First-principles data

[DFT (LDA)] stack of two WSSe monolayers with opposing dipoles (S-W-Se/Se-W-S) in the AbA BcB arrangement, under a vertical pressure of 2 GPa, sites lettered from the bottom, anions in capitals (remark: not checked against measurements): van der Waals gap (distance between facing atomic planes) = 2.932 Å, potential step (top vacuum minus bottom vacuum) = -74.9 mV, interlayer shear frequency ω_S in the rigid-layer model = 22.5 cm^-1, out-of-plane rigid-layer mode frequency = 36.9 cm^-1, energy splitting of the two highest occupied bands at K = 102 meV, interlayer electrostatic potential difference (top minus bottom, averaged over each layer's atoms) = -70.1 mV
[LDA on r2SCAN+rVV10 geometries] a free-standing (001) film of 6 cation layers cut from polar orthorhombic (Pca21) Hf0.5Zr0.5O2, polar axis c, Hf and Zr in alternate planes, with 1 HCl taken up on each face per 26 Å² cell, faces named by its polarization as cut (remark: not checked against measurements; the film left that phase as it relaxed, and what it became depends on the search): surface excess energy per unit area relative to the parent crystal and gaseous HCl at 0 K, averaged over both sides = 0.306 J/m^2, energy with respect to the bulk monoclinic (P21/c) phase and isolated HCl at 0 K = 128.0 meV per cation
[rev-vdW-DF2 on r2SCAN+rVV10 geometries] Si/1H-WSe₂ (one Si atom, pristine free-standing monolayer) (remark: barely checked against measurements; a lower state that displaces an atom of the sheet isn't counted): binding energy at the most stable site (relative to the free atom, positive if bound) = 1.25 eV
[RPBE] intergranular diffusion of Ar along the Σ5 (210)[001] symmetrical tilt boundary in fcc Rh (remark: the same calculation in r2SCAN missed its lab check): ΔE_seg (reference: most stable solute site in bulk Rh, negative = segregation favored) = -2.32 eV
[harmonic transition-state theory on r2SCAN+rVV10//rev-vdW-DF2] the reaction SiH3CH3* → SiH2CH3* + H* on Ni/Si-terminated NiSi(111) precovered with 2.6 Si per nm², 1.16 nm² cell (remark: the same calculation in rev-vdW-DF2 missed its lab check on clean surfaces' barriers): base-10 logarithm of the forward reaction rate constant in s⁻¹ at 200 °C = 8.5, base-10 logarithm of the forward reaction rate constant in s⁻¹ at 300 °C = 8.9, base-10 logarithm of the forward reaction rate constant in s⁻¹ at 400 °C = 9.2, 300 °C reverse rate constant per site at unit coverages, log10(k/s⁻¹) = 2.1, log10 of the reactive sticking probability at 300 °C = -3.2
[RPBE//rev-vdW-DF2] *CH₃OH → *CH₂OH + *H on Mo(321) predosed with bromine to 6.3 atoms nm⁻², 1.11 nm² cell (remark: the layer rearranges into a higher form than its reference, and a lower one may exist; any barrier to entering the layer is left out): transition-state level on the energy profile, with the gas-phase reactant as zero = 1.19 eV
[r2SCAN+rVV10] pristine surface of amorphous HfO₂, Cl atom (in Cl3Hf; bonded to Hf, and to Hf of the surface) of reacted HfCl4 (split into Cl3Hf (on Hf and O) and Cl (on Hf)), coverage 0.84 per nm² (remark: one small patch, and a learned potential made the glass; other products may be lower): d(Cl–Hf) = 2.52 Å, distance from adsorbate Cl to the bonded surface Hf atom = 2.53 Å, z coordinate relative to the highest non-hydrogen atom of the slab without adsorbate = 0.7 Å
[DFT-HSE06] vacancy on an O site near the interface of SiO₂ with polar-face 4H-SiC (structure model 3), 4.4 Å into the amorphous SiO2 from interface 2, the C face, (000-1), of 4H-SiC against SiO2, at a site bonded to 2 Si (remark: one site in one model; this method missed its lab check): 29Si isotropic hyperfine interaction at the main spin-bearing atom, charge state +1 = -1116.6 MHz
[RPBE//rev-vdW-DF2] *C₂H₄ → *CH₂CH + *H on NiAl(100) (Al-terminated) (remark: not checked against measurements): ΔE_rxn (species adsorbed separately) = 0.25 eV
[ωB97X-D3(BJ)] pre-reaction complex of the gas-phase protolysis AlH(CH₃)₂ + H₂O₂ → AlH(CH₃)(OOH) + CH₄, singlet: entropy relative to the separated reactants at 298 K and 1 bar = -162.7 J/(mol K), Hirshfeld fragment charge (first reactant) = -0.18 e
[DFT-r2SCAN] V [Im-3m], in tension along [111], other stresses relaxed (remark: past the first instability in r2SCAN): elastic strain energy per atom under a tensile strain of 27.5% = 246.3 meV per atom, elastic strain energy per atom under a tensile strain of 30% = 297.8 meV per atom, elastic strain energy per atom under a tensile strain of 32.5% = 352.0 meV per atom, elastic strain energy per atom under a tensile strain of 35% = 408.3 meV per atom, elastic strain energy per atom under a tensile strain of 37.5% = 465.7 meV per atom, elastic strain energy per atom under a tensile strain of 40% = 523.0 meV per atom
[rev-vdW-DF2] pristine (101) face of TiO₂ in the anatase structure, ordered monolayer of the thiol C11H25NS (R-SH → RS* + H*, R = 11-aminoundecyl, H* on a surface anion), 5.17 molecules per nm², 2 per cell (remark: protons moved, so the layer isn't quite the equation's product): no. of gauche bonds in tails = 0 per cell, average number of bonds formed with the substrate = 1 per molecule, mean bonding distance between sulfur in the molecule and titanium in the surface = 2.60 Å
[rev-vdW-DF2//r2SCAN+rVV10] bulk MnCl2 [R-3m], etch reaction MnCl2(s) + N2H4(g) → MnCl2(N2H4)(g) (remark: only r2SCAN+rVV10 has a lab check's verdict): ΔE_rxn per atom removed (overall reaction) = 0.85 eV
[DFT-r2SCAN] rhombohedral LaAlO₃, La-site Nb (remark: the spin is unsure): μ_Nb in the PAW sphere at defect charge state q = -1 = 0.81 μB
[DFT-r2SCAN] amorphous In-Ga oxide (In:Ga = 1:1), O atom (bonded to 2 In and 1 Ga at 1.80 to 2.18 Å), defect-free, quenched sample 6 (remark: such values missed their lab check; a learned potential made the glass): NQCC C_Q for ¹⁷O = 5.40 MHz, η_Q = 0.43
[PBE0-D3(BJ)//ωB97X-D3(BJ)] the gas-phase protolysis TaHCp2(OH)2 + H2O → TaCp2(OH)3 + H2 (remark: the same calculation in ωB97M-V missed its lab check on activation energies): enthalpic barrier at 298 K from infinitely separated reactants along the singlet reaction path = 69.9 kJ/mol
[DFT-PBEsol] adsorbed antimony cluster of 5 atoms on clean InP(110), unreacted with the surface (remark: the same calculation in r2SCAN+rVV10 missed its lab check; the flat form isn't level): E(heaped or upright) − E(flat-lying) = -0.05 eV
[HSE06-D3(BJ)//r2SCAN+rVV10] adsorbate-free amorphous InGaZnO₄, etch step (*Br)(*OH)GaBr2 → the surface without it + GaBr3(g) (GaBr3 leaving; once the site has reacted with 3 HBr), at the Ga that starts bonded to O at 1.93, Br at 2.28, Br at 2.28 and Br at 2.39 Å, whose 1.93 Å bond breaks, 1.16 nm² cell (remark: not checked against measurements; one patch of a glass that a learned potential made): reaction energy (products separated) = 2.44 eV, E_des of the gaseous product = 2.43 eV
[DFT-r2SCAN] TiB₂ [P6/mmm], Sc diffusing by the vacancy mechanism, on Ti's site, paired with a vacancy of Ti, rich limits set by the pure elements or spontaneous vacancies, ignoring other compounds (remark: this method missed its lab check; may not be converged with the cell's size; diffusion in real samples may be far faster): activation energy of diffusion with equilibrium vacancies, Ti-rich = 11.35 eV, activation energy of diffusion with equilibrium vacancies, B-rich = 7.99 eV
[DFT-r2SCAN] AlN, Al-site B neighboring N-site O, charge -1, C1 but nearly Cs symmetry, atom: the defect's B, with 3 N and 2 Al as neighbours: largest wavenumber from the one-atom partial Hessian (rest of the lattice frozen) = 703 cm^-1, ν̃_E (intermediate-stiffness axis, all other atoms fixed) = 604 cm^-1, lowest vibrational wavenumber from the single-atom partial Hessian (all other atoms frozen) = 572 cm^-1
[DFT-HSE06] CaF₂ [Fm3̄m], interstitial Cr (remark: a lower state may be missing; a charge may not be stable; a further charge may be stable; this method missed its lab check): minimum stable charge q_min = -4 e
[DFT-PBEsol] Mg on a Ni site at the Σ5 (310)[001] symmetric tilt grain boundary of CaF2-type NiSi₂, one solute atom per 0.92 nm² (remark: not checked against measurements; may depend strongly on the coverage; the fracture surfaces are metastable; the cut leaves faces that lie above the crystal's plain ones): Rice-Wang change in work of separation per solute atom, solute at its most stable site on either fracture surface (negative if embrittling) = -1.71 eV
[ωB97X-D3(BJ)] reactant complex of the gas-phase abstraction Rh(Me-amd)(CO)2 + NH2 → Rh(CH3NC(CH2)NCH3)(CO)2 + NH3, doublet; Me-amd: N,N'-dimethylacetamidinate: entropy relative to the separated reactants at 298 K and 1 bar = -115.4 J/(mol K), Hirshfeld fragment charge (first reactant) = 0.01 e, net unpaired spin population on the atoms from the first reactant = 0.01
[RPBE//rev-vdW-DF2] I adatom on Si-precovered tetragonal WSi₂(112) (Si termination plus 14.5 Si adatoms/nm²), 1.24 nm² cell (remark: the same calculation in rev-vdW-DF2 missed its lab check on clean surfaces; the search may have missed a lower arrangement of the layer): surface binding energy of the adsorbate, E_b (negative if bound) = -2.23 eV, ΔE_ads relative to the clean surface (positive = weaker adsorption) = 0.12 eV